Computed values

1. hydroxylated (101) surface of α-cristobalite SiO₂, 4.9 OH nm⁻², all single silanols, reaction O-HfCl3* + HCOOH → O-HfCl2(O2CH)* + HCl (co-reactant's ligand exchange; following O-H* + HfCl4 → O-HfCl3* + HCl; the grafted Hf is bonded to one O and one OH of the surface), cell cross-section 1.63 nm² parallel to the surface: r2SCAN+rVV10 (remark: the saddle may be that of another motion) transition-state Bader charge of the reacting Hf atom 2.62 e, transition-state Bader charge of the reacting Cl atom -0.53 e, transition-state Bader charge of the reacting H atom 0.47 e
2. clean (111) surface of aluminum with adsorbed chlorotrimethylsilane, molecular adsorbate, areal density 0.91 nm⁻²: rev-vdW-DF2 (remark: the same calculation in r2SCAN+rVV10 missed its lab check) E_ad (negative values indicate attraction to the surface) -0.40 eV
3. CH₃OH adsorbed on θ-CuAl₂(001) with Al termination: r2SCAN+rVV10//rev-vdW-DF2 (remark: the same calculation in rev-vdW-DF2 missed its lab check on binding energies) harmonic Gibbs free energy of adsorption at 10 Pa and 200 °C 0.29 eV, harmonic Gibbs free energy of adsorption at 10 Pa and 300 °C 0.53 eV, harmonic Gibbs free energy of adsorption at 10 Pa and 400 °C 0.77 eV
4. elementary step CoH(PF₃)* + * → Co(PF₃)* + H* on Co(0001): harmonic transition-state theory on RPBE//rev-vdW-DF2 (remark: a ligand is bound by another atom than usual) lg(k_fwd/s⁻¹) at 200 °C 12.4, lg(k_fwd/s⁻¹) at 300 °C 12.5, lg(k_fwd/s⁻¹) at 400 °C 12.7
5. normal Zn-O bond near the interface of a-HfO₂ on a-InGaZn₄O₇, 0.2 Å into the amorphous HfO2 from interface 1, total charge 0, reaction: among the atoms of Zn-O + H2O, a step that breaks O-Hf and O-H and forms Ga-O, Zn-O, Zn-O, O-Hf and O-H: RPBE (remark: one path at one site in one model; a more direct path may be much lower; not checked against measurements) forward activation energy 0.61 eV
6. gaseous CHBrI, name: bromoiodomethyl radical: PBE0-D3(BJ)//ωB97X-D3(BJ) adiabatic ionization potential 7.96 eV
7. bare TiN(100) surface, reaction Mo(C6H6)2 → C12H11Mo* + H* (by C-H scission, with the H going to the surface's N), 1.16 nm² supercell, gas pressure 10 Pa: transition-state theory on optB88-vdW//r2SCAN+rVV10 (remark: r2SCAN+rVV10 missed its lab check on sticking probabilities; with estimated vibrations) log k (base 10, k in s⁻¹) for the surface reaction from the adsorbed state at 250 °C 2.1
8. clean Si0.25Ge0.75(001)-2×1, reaction SiH3CH3(g) → SiH2CH3* + H* (dissociative adsorption) at the two atoms of one dimer (bare Si and bare Si), 2.51 nm² cell: r2SCAN+rVV10 (remark: one random arrangement of the alloy) d(Si-Si) of the new bond, product 2.34 Å, r(H-Si), bond formed, in the product geometry 1.49 Å
9. NiAl (CsCl-type) Σ7(321)[-111] STGB with Si substituted for Ni, segregant areal density 3.26 nm^-2: LAK + Landauer transport (remark: the same calculation in r2SCAN missed its lab check on pure metals' clean boundaries; the solute changed the boundary's structure; may not be converged) additional specific resistance due to the solute 0.208 fΩ m², RA 0.998 fΩ m², mean probability of electron backscattering at the interface 51.0 %, area-normalised Landauer conductance, G/A 0.5108 ×10¹⁵ S/m²
10. CaRh₂Si₂ [I4/mmm], crystal structure from r2SCAN: HSE06 + Boltzmann transport with a constant mean free path (remark: not checked against measurements) Δρ_⊥/ρ_0 (orbital, averaged over three axes, Bλ = 100 T·nm) 0.39 %, Δρ_⊥/ρ_0 (orbital, averaged over three axes, Bλ = 1000 T·nm) 14 %, longitudinal orbital magnetoresistance Δρ/ρ at Bℓ = 100 T nm, averaged over three axes 0.15 %, longitudinal orbital magnetoresistance Δρ/ρ at Bℓ = 1000 T nm, averaged over three axes 7.5 %
11. WSi2 [I4/mmm], Pt migration by the vacancy mechanism, on W's site, paired with a vacancy of W, rich limits set by the pure elements or spontaneous vacancies, ignoring other compounds: RPBE on r2SCAN geometries (remark: the same calculation in r2SCAN missed its lab check; may not be converged with the cell's size; an upper bound; diffusion in real samples may be far faster) diffusion activation energy at the equilibrium vacancy concentration under W-rich conditions 8.66 eV, diffusion activation energy at the equilibrium vacancy concentration under Si-rich conditions 7.75 eV
12. Ca-doped polar orthorhombic Hf₀.₅Zr₀.₅O₂ (Pca2₁) with Ca on 3.12% of cation sites and charge-compensating vacancies on 1.56% of O sites, (111) film, 0% biaxial strain, Zr₁₆Hf₁₅CaO₆₃ SQS cell, single domain, axis 1 = long axis, axis 3 ∥ P (fluorite reference): r2SCAN meta-GGA (remark: not checked against measurements) piezoelectric coefficient e33 -1.20 C/m², piezoelectric coefficient e31 -1.54 C/m², piezoelectric coefficient e32 -1.58 C/m², piezoelectric coefficient e15 -0.24 C/m², piezoelectric coefficient e24 0.64 C/m²
13. zinc-blende GeSi, Zn substituting for Ge (Zn_Ge), Δμ_i = 0 for all elements, relative to the elemental phases: rev-vdW-DF2 with HSE06 band edges (remark: not checked against measurements) formation energy for E_F in the middle of the band gap 1.32 eV, thermodynamically stable charge state at E_F = E_VBM + E_g/2 -2 e
14. monoclinic gallium sesquioxide, Cr substituting for Ga (Cr_Ga), Ga site with 6 O ligands, mean bond length 2.00 Å, net spin moment 2 μB when the charge is +1 and 3 μB when it is 0: DD-r2SCAN ΔQ (+1/0) 1.48 amu^½ Å, largest shift in atomic position between the relaxed +1 and 0 charge states 0.11 Å
15. gaseous i-C3F7I, name: heptafluoro-2-iodopropane: binary-encounter-Bethe (BEB) theory on Hartree-Fock orbitals with an ωB97M-V threshold (remark: not checked against measurements) 100 eV total electron ionisation (EI) cross-section 14.4 Å², 200 eV total electron ionisation (EI) cross-section 12.8 Å², 500 eV total electron ionisation (EI) cross-section 8.34 Å², 1000 eV total electron ionisation (EI) cross-section 5.29 Å²
16. an isolated pair of neutral Ar and Tc atoms, lowest electronic state found, relative to the separate atoms: scalar-relativistic LDA (remark: not checked against measurements) V(r = 0.25 Å) 8280.4 eV, V(r = 0.3 Å) 5474.6 eV, V(r = 0.35 Å) 3808.3 eV, V(r = 0.4 Å) 2647.7 eV, V(r = 0.45 Å) 1891.0 eV, V(r = 0.5 Å) 1392.4 eV
17. amorphous Si₃N₄ with 4.3×10¹⁴ cm⁻² NH₂ and 4.3×10¹⁴ cm⁻² NH, reaction [C5HF6O2]* + Ru(tmm)(CO)3 → [C5HF6O2]Ru(tmm)(CO)2* + CO (Ru(tmm)(CO)3 = tricarbonyl(trimethylenemethane)ruthenium) at a full inhibitor layer of hexafluoroacetylacetone (enol) (bound by Hhfac + NH2* → C5HO2F6* + NH3; 1.7 per nm²), less one molecule per cell,, cell footprint 1.16 nm²: rev-vdW-DF2//r2SCAN+rVV10 (remark: not checked against measurements; its edge-sharing tetrahedra may be unusually reactive; one patch of a glass that a learned potential made; the slab has a lower form) transition-state level, with the zero of energy at the separated reactants 1.30 eV, activation barrier from the adsorbed state 1.96 eV, reaction energy before product desorption, relative to the separated reactants 0.79 eV, E(separated products) − E(separated reactants) 0.99 eV
18. gas-phase dissociation SiF2(OSiMe3)⁺ (rearranged) → SiF2⁺ + OSiMe3: ωB97M-V//ωB97X-D3(BJ) (remark: not checked against measurements) energy change on dissociation at 0 K 8.49 eV
19. rutile tin(IV) oxide, Y substituting for Sn (Y_Sn), most stable configuration of each charge state: DD-r2SCAN (remark: the supercell may bias an open shell's anisotropy; not checked against measurements) dE_f/dε_∥ ((001) biaxial strain, tension positive, charge state +1, E_F = E_VBM) -160 meV/%, dE_f/dε (uniaxial stress ∥ [100], tensile ε > 0, q = +1, E_F = E_VBM) -32 meV/%
20. gaseous CuCl(thf), name: chloro(tetrahydrofuran)copper: ωB97M-V//ωB97X-D3(BJ) cation relaxation energy (E_relaxed − E_neutral geometry) -0.24 eV
21. BPSG with an atomic ratio B:P:Si = 3:2:14 (modeled as Si₂₈B₆P₄O₇₅), reaction P=O + H2O → P(OH)-OH of one molecule with one P=O bond, at one 1.46 Å bond picked for a low product, with the attacked P bonded to 4 O, and the double bond's O to 1 P, with the molecule beside it, before it reacts: r2SCAN+rVV10 (remark: the glass is a bond-switching model; other bonds change too) net atomic charge on the attacked P (Bader) 3.79 e, Bader atomic charge of O in the double bond -1.48 e, q_Bader(O of the molecule) -1.37 e, Bader charge on the transferred H atom 0.68 e
22. diamond-cubic germanium [Fd-3m], interstitial H atom (Hᵢ), 1×10²⁰ cm⁻³ of defects in the +1 charge state, neglecting phonon-carrier scattering: PBEsol (partly with r2SCAN force constants) + T-matrix and Boltzmann transport (remark: the same calculation in r2SCAN missed its lab check on dopants that give free carriers; the host's gap nearly or wholly closes in this functional; rough, as an atom is too loosely held to be harmonic) lattice thermal conductivity κ_L at 200 K 64.8 W m-1 K-1, lattice thermal conductivity κ_L at 400 K 31.5 W m-1 K-1, lattice thermal conductivity κ_L at 600 K 20.3 W m-1 K-1
23. tetragonal (P42/nmc) Hf0.5Zr0.5O2 with Ge on 6.25% of the cation sites, clamped to the polar phase's (001) plane at -3% biaxial strain, in its own lowest orientation, one quasi-random Hf15Zr15Ge2O64 cell: r2SCAN meta-GGA (remark: not checked against measurements; the tetragonal cell is distorted, and is tetragonal only on average) ε_∞ (mean) 4.78
24. inward migration of boron at the stepped (321) surface of molybdenum, 1.8 B atoms per nm², from the lowest-energy adsorption site to the lowest-energy subsurface site at depth ≤ 2.15 Å: RPBE on rescaled rev-vdW-DF2 geometries (remark: not checked against measurements) overall electronic energy barrier (w/o ZPVE) 2.00 eV
25. gas-phase reaction Ru(tmm)(CO)2 + C6H5OH → RuH(OC6H5)(tmm)(CO)2, second reactant: a molecular model of a phenolic hydroxyl; surface modeled: an oxidised carbon mask, or a resist; tmm: trimethylenemethane: transition-state theory with Eckart tunneling on PBE0-D3(BJ)//ωB97X-D3(BJ) (ωB97X-V for some structures) (remark: not checked against measurements; in ωB97M-V at 300 °C it's limited by the product's own Gibbs energy, so only an upper bound; a species has a lower, rearranged form; a lower saddle may exist; needs a change of spin, so may be far slower; a species is a high-lying triplet, not what would really form) singlet-channel log₁₀[k_∞(100 °C)/(cm³ molecule⁻¹ s⁻¹)] -33.8, singlet-channel log₁₀[k_∞(200 °C)/(cm³ molecule⁻¹ s⁻¹)] -29.6, singlet-channel log₁₀[k_∞(300 °C)/(cm³ molecule⁻¹ s⁻¹)] -26.7, singlet-channel log₁₀[k_∞(400 °C)/(cm³ molecule⁻¹ s⁻¹)] -24.7
26. wet-etch step in which aqueous F⁻ breaks the Ge-O bond of the GeO₂ cluster model GeCl₂(OH)-OGeH₃, associative pathway, 3 additional explicit waters, etchant concentration 1 mol/L: ωB97M-V/C-PCM//B3LYP-D4 (remark: this method missed its lab check) ΔG(INT3, adduct) vs. separated reactants at 25 °C -23.7 kJ/mol, ΔG(isolated reactants → Ge–O cleavage TS4) at 25 °C 0.5 kJ/mol, Gibbs energy ΔG of the post-reactive complex relative to the reactants at infinite separation (25 °C) -17.4 kJ/mol
27. pair of neutral Na and Os atoms in vacuum, lowest state found, positive when the dipole vector (− to +) points toward Os: scalar-relativistic r2SCAN dipole moment at a separation of 1.2 Å -3.39 D, dipole moment at a separation of 1.3 Å -3.49 D, dipole moment at a separation of 1.4 Å -3.41 D, dipole moment at a separation of 1.5 Å -3.48 D, dipole moment at a separation of 1.6 Å -3.67 D, dipole moment at a separation of 1.8 Å -4.31 D
28. interfacial Ag in the Cu(111)/Ti-TiN(111) coincidence interface (Ti-terminated TiN), interfacial solute density of one atom per 0.66 nm², 4:3 surface cells in coincidence at 30°, TiN side strained by -2.4% and -2.4%: r2SCAN meta-GGA (remark: not checked against measurements; an idealized interface, with no sites tried inside the TiN; the conductor would break within itself first) surface segregation energy, substitutional solute in bulk Cu to the TiN fracture surface, negative if bound -0.67 eV
29. palladium [Fm-3m], S diffusing interstitially: RPBE + harmonic transition-state theory on rescaled r2SCAN geometries and vibrations (remark: not checked against measurements; run without spin, though r2SCAN would give the crystal moments; most of the impurity would be trapped at vacancies, so a measured diffusivity would be lower) log₁₀ D (D in m²/s) at 100 °C -20.0, log₁₀ D (D in m²/s) at 400 °C -13.8, log₁₀ D (D in m²/s) at 800 °C -11.0, effective activation energy of diffusivity, −k_B d(ln D)/d(1/T), at 400 °C 1.03 eV, log10 of the diffusion pre-exponential factor D_0 (m²/s) at 400 °C -6.1
30. gas-phase dissociative ionization e⁻ + Fe(CO)4(CNMe) → Fe(CO)3(CNMe) + CO⁺ + 2 e⁻, CNMe: methyl isocyanide: PBE0-D3(BJ)//ωB97X-D3(BJ) (remark: the double hybrid and the other functionals disagree; a ground state's spin is unsure) thermochemical reaction threshold ΔE(0 K) 15.58 eV
31. bare tungsten(110), reaction C6H6N* + H2 → aniline + H* at a full inhibitor layer of aniline (bound by aniline → C6H6N* + ½ H2; 2.0 per nm²), 1.48 nm² supercell, gas pressure 10 Pa: transition-state theory on rev-vdW-DF2//r2SCAN+rVV10 (remark: r2SCAN+rVV10 missed its lab check on layers' densities and losses) E_a for desorption of the gaseous product (Arrhenius, 250 °C) 2.81 eV, 250 °C desorption rate constant of the gaseous product, as log10(k/s⁻¹) -6.8
32. amorphous In-Ga-Zn oxide (In:Ga:Zn = 2:1:2), In atom (neighbours O at 2.08, 2.13, 2.13, 2.17, 2.34 and 2.50 Å; nearest metal Ga at 2.88 Å; 5.6 Å from the defect) at an O vacancy (charge +1; the missing O was bonded to 1 In, 1 Ga and 1 Zn; nearest metals In at 2.1 Å, Zn at 2.2 Å, Ga at 2.5 Å, Zn at 3.4 Å and Zn at 3.5 Å): HSE06 on r2SCAN geometries (remark: not checked against measurements; a learned potential made the glass; it may ionize in a larger cell; this method's Ga and In couplings were 30 to 70% too small in two measured radicals; the isotropic part lacks core polarization; this form is never the stable one in HSE06) isotropic part of the ¹¹⁵In hyperfine tensor 94.0 MHz, A_min(¹¹⁵In) (hyperfine principal value of smallest magnitude) 91.0 MHz, ¹¹⁵In hyperfine interaction along the principal axis of second-strongest coupling 91.0 MHz, A_max(¹¹⁵In) (hyperfine principal value of largest magnitude) 99.0 MHz